Simulation summary

compound, system, functional, remark, result
hydroxylated (101) face of α-cristobalite SiO2 with 4.9 OH nm⁻² present as single silanols, "band of the O-H stretch of hydrogen-bonded OH bonded to Si (the lower in wavenumber of 2 such; one mode per cell) at the reacting site after the step O-H* + Hf(OMe)4 → O-Hf(OMe)3* + MeOH, 1.6 nm² per periodic cell", PBEsol, not checked against measurements; the product may have lower forms, out-of-plane IR intensity per cell 230 km/mol
4H-SiC(0001) surface with each topmost Si atom terminated by one H atom, "etch step (*C)3SiH + NF2(g) → (*C)3Si• + NHF2(g) (NF2• taking H), A_cell = 0.98 nm²", transition-state theory on HSE06-D3(BJ)//r2SCAN+rVV10, this method missed its lab check on barriers; on the hexagonally stacked one of this polytype's two terraces; semilocal DFT tends to lower or remove radicals' barriers; the products lie above the transition state, log10 of the reaction rate per free site in s⁻¹ from the gas phase at 1 Torr and 25 °C -9.2; log10 of the reaction rate per free site in s⁻¹ from the gas phase at 1 Torr and 250 °C -4.1; log10 of the reaction rate per free site in s⁻¹ from the gas phase at 1 Torr and 600 °C -1.2; log10 of the rate constant in s⁻¹ for reaction from the adsorbed state at 25 °C -0.6
amorphous Al2O3 film surface with an areal OH density of 7.2/nm², "reaction [C6H6N]* + MoOCl4 → Cl* + [C6H6N]MoOCl3 at a full inhibitor layer of aniline (bound by aniline + OH* → C6H6N* + H2O; 4.5 per nm²), in-plane cell area 1.11 nm²", rev-vdW-DF2//r2SCAN+rVV10, "not checked against measurements; a higher saddle may lie on the way; from a constrained structure, not a true saddle; one patch of a glass that a learned potential made; the adsorbed precursor is ionized, so this holds only at about one per cell; the constraint may raise the top; the slab has a lower form", E_a from the adsorbed state 3.74 eV
"Hf0.5Zr0.5O2 in the tetragonal P42/nmc structure with Al replacing 6.25% of the cations, charge-balanced by vacancies on 1.56% of the O sites", "in-plane cell vectors of the polar phase's (001) plane scaled by 0% biaxial strain, own orientation of lowest energy, one special quasi-random Hf15Zr15Al2O63 cell", r2SCAN+rVV10, "the tetragonal cell is distorted, and is tetragonal only on average; the atoms moved further after the cell was relaxed, which leaves some stress", effective coordination number (ECN) of Al 4.0; average length of bonds to Al 1.804 Å; effective coordination number (ECN) of Hf 6.1; average length of bonds to Hf 2.106 Å; effective coordination number (ECN) of Zr 6.7; average length of bonds to Zr 2.151 Å
gaseous Mo(CO)5, name: pentacarbonylmolybdenum, ωB97M-V//ωB97X-D3(BJ), -, cation relaxation energy (E_relaxed − E_neutral geometry) -0.32 eV; energy change of the anion on relaxation from the neutral geometry -0.15 eV
amorphous Si3N4 with 4.3×10¹⁴ cm⁻² NH2 and 4.3×10¹⁴ cm⁻² NH, "reaction N-H* + RuCp2 → N-Ru(C5H5)* + CpH (RuCp2 = bis(cyclopentadienyl)ruthenium), supercell area 1.16 nm², p_gas = 10 Pa", transition-state theory on optB88-vdW//r2SCAN+rVV10, r2SCAN+rVV10 missed its lab check on sticking probabilities; its edge-sharing tetrahedra may be unusually reactive; one patch of a glass that a learned potential made; the slab has a lower form, "log10(net TOF / s⁻¹) at 150 °C, without competing reactions -17.6; log10(net TOF / s⁻¹) at 250 °C, without competing reactions -14.3; log10(net TOF / s⁻¹) at 350 °C, without competing reactions -12.1; log10(net TOF / s⁻¹) at 450 °C, without competing reactions -10.5"
the aqueous cleavage of the Si-O bond of Si(OSiH3)2(OH)-OSiH3 (a cluster model of SiO2) by water (helped by F⁻), "3 further explicit waters, etchant at 1 mol/L, associative path", ωB97M-V/C-PCM//B3LYP-D4, "this method missed its lab check; in ωB97M-V/SMD it lies below a neighboring minimum, so is no barrier from that side", "TS3 free energy referenced to the free reactants (H transfer, 25 °C) 57.9 kJ/mol"
Ti-site-substituted SrTiO3 in the perovskite structure (7 Sn per 8 f.u.), "1 SQS cell, unstressed, sp. gr. P-1, a_pc ≤ b_pc ≤ c_pc", LDA, not checked against measurements, lattice parameter a 3.982 Å; lattice parameter b 3.988 Å; lattice parameter c 3.990 Å; V/Z 63.35 Å3; avg. ∠M–X–M (X = anion linking MX₆ octahedra) 157.3 °; max. cell-angle deviation from 90° 0.1 °